Calculated properties

BeSb2F12 (space group P1, #1) | r²SCAN+rVV10 | calculated smallest direct gap including spin–orbit coupling (SOC): 5.54 eV
VMoNi (space group P4/nmm, #129) | r2SCAN | reflectance at 450 nm: 62 % | reflectance at 550 nm: 65 % | reflectance at 633 nm: 65 % | reflectance at 650 nm: 65 %
Hf2GaN (space group R3m) | r2SCAN | Hf–N nearest-neighbor distance: 2.22 angstrom | Hf–Ga nearest-neighbor distance: 2.88 angstrom
Sc2MnCuC (space group P4/mmm, #123) | r2SCAN | imaginary part of the interband dielectric function at 0.5 eV: 51 | imaginary part of the interband dielectric function at 0.75 eV: 29 | imaginary part of the interband dielectric function at 1 eV: 17 | imaginary part of the interband dielectric function at 1.25 eV: 16 | imaginary part of the interband dielectric function at 1.5 eV: 19 | imaginary part of the interband dielectric function at 2 eV: 11
LaMgIn (space group P-62m, #189) | r2SCAN | plasma frequency: 1.11 eV | rms band velocity at the Fermi level: 3.22 ×10⁵ m/s | λ × ρ0: 140 ×10⁻¹⁶ Ω m² | plasma frequency along the direction where it is lowest: 0.83 eV | ωp,max: 1.51 eV | product of bulk resistivity and mean free path (ρ0λ) along the optimal axis: 81.1 ×10⁻¹⁶ Ω m²
PdPt2Sn6 (space group P-3m1, #164) | r2SCAN | Bader partial charge averaged over Pd sites: -0.82 e | Bader partial charge averaged over Pt sites: -1.28 e | Bader partial charge averaged over Sn sites: 0.56 e
CdAlNpO6 (space group P-31c, #163) | r²SCAN+SOC | SOC-corrected r2SCAN band gap: 0.84 eV
La8Ir3Te4Se (space group R-3m, #166) | r²SCAN+rVV10 | formation energy from the elements: -1.5 eV/atom
Co2FeS4 (space group P4122, #91) | r2SCAN | magnetisation μ0M: 0.21 T | degree of spin polarisation at the Fermi energy: -11 %
Gd3IrGa2AlGe2 (space group Amm2, #38), 193Ir Mössbauer effect | r2SCAN | Ir IS vs. Ir metal: 0.56 mm/s
BaCuPaSe4 (space group P21/m) | r²SCAN+rVV10 | cell volume per atom: 26 Å^3/atom
FrInP2S7 (space group C2) | r²SCAN+rVV10 shifted to the HSE06 gap | RI (long-wavelength limit): 2.21 | high-frequency relative permittivity: 4.89 | index of refraction n for 589 nm light: 2.31 | double refraction at long wavelengths: 0.103 | Δn at 589 nm: 0.138 | Abbe number Vd: 15
Cs2PaNp3O12 (space group P-1) | r²SCAN+U | cell volume per atom: 20 Å^3/atom
Ta4GeC2N (space group P-6m2, #187) | r2SCAN | principal component of the electric field gradient at the germanium site: -12.4 ×10²¹ V/m² | germanium electric field gradient (EFG) asymmetry parameter: 0.00 | Ge quadrupolar coupling constant CQ (absolute value): 58.6 MHz | highest zero-field quadrupole resonance frequency of the Ge nuclei: 9.77 MHz | principal component of the electric field gradient at the carbon site: 0.30 ×10²¹ V/m² | carbon electric field gradient (EFG) asymmetry parameter: 0.00
Ca3SiO5 (space group Cm, #8) | r2SCAN | Bader partial charge averaged over Ca sites: 1.59 e | Bader partial charge averaged over Si sites: 3.30 e | Bader partial charge averaged over O sites: -1.61 e
Sr3V(BO3)3 (space group R-3, #148) | r²SCAN+U | average volume of strontium atoms by Bader partitioning: 16.1 Å³ | average volume of vanadium atoms by Bader partitioning: 8.0 Å³ | average volume of boron atoms by Bader partitioning: 1.5 Å³ | average volume of oxygen atoms by Bader partitioning: 14.2 Å³